- carborundum (space group F4̄3m), [100] compression with full transverse and shear relaxation: r2SCAN meta-GGA [010] lateral strain at a longitudinal compressive strain of 12% 3.8 %, [010] lateral strain at a longitudinal compressive strain of 14% 4.5 %, [010] lateral strain at a longitudinal compressive strain of 16% 5.3 %, [010] lateral strain at a longitudinal compressive strain of 18% 6.0 %, [010] lateral strain at a longitudinal compressive strain of 20% 6.8 %, [010] lateral strain at a longitudinal compressive strain of 22% 7.6 %
- ruthenium monosilicide (space group Pm3̄m), [100] tensile test at a constant confining pressure of 8 GPa, other stresses relaxed, stress and strain measured from the hydrostatically compressed state: r2SCAN meta-GGA (remark: past the first instability in r2SCAN) transverse strain perpendicular to the loading direction and to [010] at 10% tensile strain -2.5 %, transverse strain perpendicular to the loading direction and to [010] at 10.9% tensile strain -2.8 %, transverse strain perpendicular to the loading direction and to [010] at 12.5% tensile strain -3.4 %, transverse strain perpendicular to the loading direction and to [010] at 15% tensile strain -4.4 %
- niobium(III) nitride (space group Fm3̄m), [111] compression with full transverse and shear relaxation: r2SCAN meta-GGA (remark: in r2SCAN the structure is unstable, or nearly so, even before it's strained) transverse strain ε_⊥ orthogonal to [11̄0] and the load under an applied compressive strain of 12% 4.9 %, transverse strain ε_⊥ orthogonal to [11̄0] and the load under an applied compressive strain of 14% 5.9 %, transverse strain ε_⊥ orthogonal to [11̄0] and the load under an applied compressive strain of 16% 7.0 %, transverse strain ε_⊥ orthogonal to [11̄0] and the load under an applied compressive strain of 17.3% 7.8 %, transverse strain ε_⊥ orthogonal to [11̄0] and the load under an applied compressive strain of 18% 8.2 %, transverse strain ε_⊥ orthogonal to [11̄0] and the load under an applied compressive strain of 19% 8.8 %
- germanium(II) telluride (space group R3m), polar rhombohedral structure, in compression along [0001], other stresses relaxed: r2SCAN meta-GGA transverse strain ε_⊥ orthogonal to [21̄1̄0] and the load under an applied compressive strain of 0.8% 0.1 %, transverse strain ε_⊥ orthogonal to [21̄1̄0] and the load under an applied compressive strain of 2% 0.3 %, transverse strain ε_⊥ orthogonal to [21̄1̄0] and the load under an applied compressive strain of 4% 0.7 %, transverse strain ε_⊥ orthogonal to [21̄1̄0] and the load under an applied compressive strain of 6% 1.1 %
- RuO2 (space group P42/mnm), rutile-type structure, in tension along [100], other stresses relaxed: r2SCAN meta-GGA (remark: run without spin, though a magnetic state lies lower at the highest stress) transverse strain perpendicular to the loading direction and to [010] at 1% tensile strain -0.1 %, transverse strain perpendicular to the loading direction and to [010] at 2.5% tensile strain -0.2 %, transverse strain perpendicular to the loading direction and to [010] at 5% tensile strain -0.4 %, transverse strain perpendicular to the loading direction and to [010] at 7.5% tensile strain -0.6 %, transverse strain perpendicular to the loading direction and to [010] at 10% tensile strain -0.8 %, transverse strain perpendicular to the loading direction and to [010] at 12.5% tensile strain -1.0 %
- hafnium(IV) carbide (space group Fm3̄m), under uniaxial tension along [100], all other stress components relaxed: r2SCAN meta-GGA transverse strain perpendicular to the loading direction and to [010] at 1% tensile strain -0.2 %, transverse strain perpendicular to the loading direction and to [010] at 2.5% tensile strain -0.4 %, transverse strain perpendicular to the loading direction and to [010] at 5% tensile strain -0.8 %, transverse strain perpendicular to the loading direction and to [010] at 7.5% tensile strain -1.1 %
- wolfram (space group Im3̄m), ordered alloy formed by replacing 1 out of every 16 W atoms with Te, uncharged W₁₅Te ordered cell, symmetry Pm-3m, pulled along [100] under uniaxial stress: r2SCAN meta-GGA transverse strain perpendicular to the loading direction and to [010] at 1% tensile strain -0.3 %, transverse strain perpendicular to the loading direction and to [010] at 2.5% tensile strain -0.8 %, transverse strain perpendicular to the loading direction and to [010] at 5% tensile strain -1.6 %, transverse strain perpendicular to the loading direction and to [010] at 7.5% tensile strain -2.3 %, transverse strain perpendicular to the loading direction and to [010] at 10% tensile strain -3.1 %, transverse strain perpendicular to the loading direction and to [010] at 12.5% tensile strain -3.9 %
- Pd₂Al₃ intermetallic (space group P3̄m1), D5₁₃ structure, uniaxial tension along [101̄0], all other stress components relaxed: r2SCAN meta-GGA transverse strain ε_[1̄21̄0] under an applied tensile strain of 1% -0.3 %, transverse strain ε_[1̄21̄0] under an applied tensile strain of 2.5% -0.9 %, transverse strain ε_[1̄21̄0] under an applied tensile strain of 5% -1.9 %, transverse strain ε_[1̄21̄0] under an applied tensile strain of 7.5% -2.9 %, transverse strain ε_[1̄21̄0] under an applied tensile strain of 10% -4.0 %, transverse strain ε_[1̄21̄0] under an applied tensile strain of 12.5% -5.1 %
- elemental ruthenium (space group Fm3̄m), [100] tensile test at a constant confining pressure of 4 GPa, other stresses relaxed, stress and strain measured from the hydrostatically compressed state: r2SCAN meta-GGA (remark: past the first instability in r2SCAN) transverse strain perpendicular to the loading direction and to [010] at 22.5% tensile strain -5.0 %, transverse strain perpendicular to the loading direction and to [010] at 25% tensile strain -5.5 %, transverse strain perpendicular to the loading direction and to [010] at 27.5% tensile strain -5.9 %, transverse strain perpendicular to the loading direction and to [010] at 30% tensile strain -6.4 %, transverse strain perpendicular to the loading direction and to [010] at 32.5% tensile strain -6.8 %
- tantalum trialuminide (space group I4/mmm), D0₂₂, uniaxial tension along [111], other stresses relaxed: r2SCAN meta-GGA (remark: past the first instability in r2SCAN) transverse strain perpendicular to the loading direction and to [11̄0] at 15% tensile strain -3.2 %, transverse strain perpendicular to the loading direction and to [11̄0] at 17.5% tensile strain -3.8 %, transverse strain perpendicular to the loading direction and to [11̄0] at 20% tensile strain -4.5 %, transverse strain perpendicular to the loading direction and to [11̄0] at 22.5% tensile strain -5.1 %, transverse strain perpendicular to the loading direction and to [11̄0] at 25% tensile strain -5.7 %, transverse strain perpendicular to the loading direction and to [11̄0] at 27.5% tensile strain -6.4 %
- LiF (space group Fm-3m), in tension along [111], other stresses relaxed: r2SCAN meta-GGA (remark: past the first instability in r2SCAN) transverse strain perpendicular to the loading direction and to [11̄0] at 47.5% tensile strain 3.9 %, transverse strain perpendicular to the loading direction and to [11̄0] at 50% tensile strain 4.7 %, transverse strain perpendicular to the loading direction and to [11̄0] at 52.5% tensile strain 5.3 %, transverse strain perpendicular to the loading direction and to [11̄0] at 55% tensile strain 6.0 %, transverse strain perpendicular to the loading direction and to [11̄0] at 57.5% tensile strain 6.9 %
- VSi2 (space group P6222), C40 structure, in tension along [0001], other stresses relaxed: r2SCAN meta-GGA (remark: run without spin, though a magnetic state lies lower at the highest stress) transverse strain ε_[21̄1̄0] under an applied tensile strain of 1% -0.2 %, transverse strain ε_[21̄1̄0] under an applied tensile strain of 2.5% -0.4 %, transverse strain ε_[21̄1̄0] under an applied tensile strain of 5% -0.8 %, transverse strain ε_[21̄1̄0] under an applied tensile strain of 7.5% -1.1 %, transverse strain ε_[21̄1̄0] under an applied tensile strain of 10% -1.4 %, transverse strain ε_[21̄1̄0] under an applied tensile strain of 12.5% -1.7 %
- zirconium(IV) carbide (space group Fm3̄m), under uniaxial tension along [100], all other stress components relaxed: r2SCAN meta-GGA (remark: past the first instability in r2SCAN) transverse strain ε_[010] under an applied tensile strain of 10% -1.5 %, transverse strain ε_[010] under an applied tensile strain of 12.5% -1.8 %, transverse strain ε_[010] under an applied tensile strain of 15% -2.0 %, transverse strain ε_[010] under an applied tensile strain of 17.5% -2.3 %, transverse strain ε_[010] under an applied tensile strain of 20% -2.4 %, transverse strain ε_[010] under an applied tensile strain of 22.5% -2.6 %
- platinum monosilicide (space group Pnma), MnP-type, b < a < c, uniaxial tension along [100], all other stress components relaxed: r2SCAN meta-GGA (remark: in r2SCAN the structure is unstable, or nearly so, even before it's strained) transverse strain ε_[010] under an applied tensile strain of 1% -0.4 %, transverse strain ε_[010] under an applied tensile strain of 2.5% -1.0 %, transverse strain ε_[010] under an applied tensile strain of 5% -2.0 %, transverse strain ε_[010] under an applied tensile strain of 7.5% -3.1 %, transverse strain ε_[010] under an applied tensile strain of 10% -4.0 %, transverse strain ε_[010] under an applied tensile strain of 11.5% -4.5 %
- gallium monoarsenide (space group F4̄3m), ordered alloy formed by replacing 1 out of every 8 As atoms with Bi, Ga₈As₇Bi (F4̄3m), uncharged cell, stretched in the [111] direction with all other strains free to relax: r2SCAN meta-GGA transverse strain perpendicular to the loading direction and to [11̄0] at 1% tensile strain -0.2 %, transverse strain perpendicular to the loading direction and to [11̄0] at 2.5% tensile strain -0.4 %, transverse strain perpendicular to the loading direction and to [11̄0] at 5% tensile strain -0.7 %, transverse strain perpendicular to the loading direction and to [11̄0] at 7.5% tensile strain -1.0 %, transverse strain perpendicular to the loading direction and to [11̄0] at 10% tensile strain -1.2 %, transverse strain perpendicular to the loading direction and to [11̄0] at 12.5% tensile strain -1.3 %
- vanadium(IV) carbide (space group Fm3̄m), under uniaxial tension along [100], all other stress components relaxed: r2SCAN meta-GGA (remark: past the first instability in r2SCAN) transverse strain perpendicular to the loading direction and to [010] at 5% tensile strain -0.8 %, transverse strain perpendicular to the loading direction and to [010] at 7.5% tensile strain -1.2 %, transverse strain perpendicular to the loading direction and to [010] at 10% tensile strain -1.5 %, transverse strain perpendicular to the loading direction and to [010] at 12.5% tensile strain -1.8 %, transverse strain perpendicular to the loading direction and to [010] at 15% tensile strain -2.1 %, transverse strain perpendicular to the loading direction and to [010] at 17.5% tensile strain -2.4 %